Computed values

Within PBEsol ΔSCF on r2SCAN+rVV10 geometries, a C atom (bonded to 2 H, N and C; one of 2 alike) of intact adsorbed HNEt2 on O-precovered Ru(0001) (0.25 ML, hcp sites, 2×2) (coverage 0.99 per nm²) (remark: its lab check passed, but had no case like this) is found to have a binding energy of the C 1s photoemission line (zero at the Fermi level, calibrated using one measured line) of 285.39 eV.

A Ga atom (bonded to 5 O; to 6 O without the defect; 2.95 Å from the defect) at interstitial H (charge -1; as a hydroxyl; nearest metals Ga at 2.3 Å, Ga at 2.5 Å, Ga at 2.7 Å, Ga at 2.8 Å and Ga at 3.0 Å) in Ga$_{2}$O$_{3}$ in the amorphous state was studied in DFT (r2SCAN) (remark: such values missed their lab check; a learned potential made the glass; metals trap two of the electrons; includes a lasting rearrangement of the glass), where its gallium-71 quadrupolar coupling C_Q equals 11.6 MHz and its asymmetry parameter of the nuclear quadrupole interaction equals 0.87.

Within hybrid DFT (HSE06), Ca on Ga's site next to Sc on Ga's site in wurtzite GaN [P63mc] (charge +1, spin 1, about Cs symmetry, nucleus: Ga with 4 N at 1.91 to 1.99 Å, 1.99 Å from the atom with the most spin, mean of 2 alike) (remark: the isotropic part lacks core polarization) is found to have a gallium-69 hyperfine parameter along the principal axis of weakest coupling of -39.4 MHz, an intermediate-magnitude principal value of the ⁶⁹Ga hyperfine tensor of -41.4 MHz and a largest-magnitude principal value of the ⁶⁹Ga hyperfine tensor of -43.1 MHz.

Within hybrid DFT (HSE06), the complex formed by substitutional calcium on the hafnium site and substitutional carbon on the oxygen site in monoclinic HfO$_{2}$ [P2$_{1}$/c] (charge 0, spin 1, on the O site with 3 Hf at a mean 2.08 Å, about C1 symmetry, nucleus: O with 3 Hf at 2.13 to 2.19 Å and 1 Ca at 2.36 Å, 2.79 Å from the atom with the most spin) is found to have a ¹⁷O hyperfine coupling (A$_{xx}$ + A$_{yy}$ + A$_{zz}$)/3 of -6.82 MHz, an electron–nuclear dipolar coupling constant T for ¹⁷O (A∥ = A$_{iso}$ + 2T) of -2.02 MHz, a ¹⁷O quadrupole coupling constant of 1.40 MHz, a nuclear quadrupole coupling asymmetry η of 0.62, a spin density integrated over the atom's Voronoi cell of 0.033 electrons and a s-orbital spin population in the atom's PAW sphere of 0.002 electrons.

An O atom (bonded to 1 Si at 1.62 Å and 1 Sb at 2.01 Å with an angle of 148°; bonded to the added Sb; 0.1 Å into the amorphous SiO2 from the Si/SiO2 interface at the channel's upper face) at a Si dangling bond (backed by two Si and one O) with Sb in place of the Si (charge 0; 0.3 Å into the Si from the Si/SiO2 interface at the channel's upper face) in a stack of HfO$_{2}$-on-SiO$_{2}$ dielectric stack on the (001) surface of silicon was studied in HSE06 ΔSCF (remark: atoms' shifts narrowly missed their lab check; one small model of the interface), where its O 1s XPS chemical shift from the mean line inside the amorphous SiO$_{2}$ on the top face of the channel in the defect-free stack equals -1.93 eV.

The complex formed by cobalt at an interstitial site and zinc on a lattice site in diamond cubic Si (charge -1, spin 1, about C3v symmetry, nucleus: Co with 1 Zn at 2.40 Å and 9 Si at 2.48 to 2.78 Å, part of the defect and with the most spin) was studied in r2SCAN on HSE06 geometries, where its spin density integrated over the atom's Voronoi cell equals 1.592 electrons.

Within r2SCAN with HSE06 band edges, substitutional gadolinium on the titanium site in tetragonal BaO$_{3}$Ti [P4mm] (remark: the perfect host is probably unstable at 0 K; this method missed its lab check) is found to have a lowest stable charge state q of -1 e.

Sc-doped m-HfO$_{2}$ (P21/c), 12.5 cat% Sc, with 3.12% compensating O vacancies (clamped to the polar phase's (001) plane at -2% biaxial strain, in its own lowest orientation, one quasi-random Hf28Sc4O62 cell) was studied in HSE06 on r2SCAN+rVV10 geometries (remark: not checked against measurements), where its energy above the polar Pca2_1 film equals -46.4 meV per formula unit.

Within DFT (r2SCAN), an added Ni atom in a-SrTiO$_{3}$ (charge +3, mean over cells' lowest sites) (remark: a learned potential made the glass) is found to have a net Bader charge of Ni of 1.38 e and a total magnetisation of 2 μ_B.

The complex formed by a missing silicon atom and substitutional boron on the silicon site in zinc-blende CSi (3C polytype, charge -1, spin 1, about Cs symmetry, nucleus: B with 4 C at 1.66 to 1.79 Å, part of the defect, 4.96 Å from the atom with the most spin) was studied in hybrid DFT (HSE06) (remark: the ground state is unsure; may be spin-contaminated; the sign means little, as η is near 1), where its C$_{Q}$(¹¹B) equals -0.55 MHz and its nuclear quadrupole coupling asymmetry η equals 0.95.

Within rev-vdW-DF2, gallium incorporated at one Sc lattice site 2.6 Å beneath the ScSi(010) surface (Sc-terminated) (axes c < a < b) (remark: run without spin, though it may be magnetic) is found to have a height of Ga relative to the top atomic plane of the clean surface of -2.84 Å, a Δr(Ga) relative to the lattice site of 0.22 Å, a Ga–Si nearest-neighbour distance of 2.64 Å, a Ga–Sc nearest-neighbour distance of 3.22 Å, a net Bader charge of Ga of 0.05 e and a largest shift in a host atom's position of 0.16 Å.

Within r2SCAN+rVV10, the etch reaction CuCl2(s) + 2 CNCH3(g) → CuCl2(CNCH3)2(g) of bulk crystalline CuCl$_{2}$ [C2/m] is found to have an overall reaction energy, normalised to the number of atoms removed of -0.21 eV.

The rearranged configuration of C initially on the Zr site in SiZr$_{2}$ [I4/mcm] was studied in DFT (r2SCAN) (remark: a host atom left its site as it relaxed), where its defect relaxation volume (192-site supercell) equals -9.1 Å³, its shortest defect–Si distance equals 1.89 Å and its displacement of the C defect atom from its original site equals 1.37 Å.

A Ga atom (bonded to 4 O; 3.80 Å from the defect) at interstitial H (charge -1; as a hydroxyl; nearest metals Zn at 2.5 Å, Ga at 2.5 Å, Zn at 2.6 Å, Zn at 2.7 Å and Zn at 3.0 Å) in a-Ga-Zn-O (cation ratio Ga:Zn = 1:2) was studied in DFT (r2SCAN) (remark: not checked against measurements; a learned potential made the glass; metals trap two of the electrons, and in HSE06 such forms are almost never as stable as charge +1; includes a lasting rearrangement of the glass; without the cell's charged background, about 0.2 eV higher per unit of positive charge; with the core hole its sign may differ), where its ΔE$_{B}$(Ga 1s, initial state) with respect to the pristine-film Ga average equals -0.17 eV and its initial-state Ga 1s core-level binding energy shift relative to the same atom in the defect-free structure equals 0.02 eV.

The reaction CH3* + H* → CH4(g) (recombinative desorption) at the two atoms of one dimer (Ge-CH3 and Sn-H) on otherwise H-passivated Ge(001)-2×1 surface (2.56 nm² cell) was studied in transition-state theory on HSE06-D3(BJ)//r2SCAN+rVV10 with a ωB97M-V cluster correction (remark: r2SCAN+rVV10 missed its lab check on barriers; the surface rearranged as it relaxed), where its log10 of the rate coefficient for crossing the barrier, in s⁻¹, at 300 °C equals -6.9, its log10 of the rate coefficient for crossing the barrier, in s⁻¹, at 400 °C equals -3.8 and its log10 of the rate coefficient for crossing the barrier, in s⁻¹, at 500 °C equals -1.6.

Within r2SCAN+rVV10, EtSH adsorbed on fluorinated wurtzite ZnO(0001), with 5.6 bridging F per nm² (coverage 0.92 per nm², intact) (remark: not checked against measurements; the slab has an unscreened polarization field; a bond of the surface opens) is found to have an adsorption energy (negative if bound) of -1.19 eV.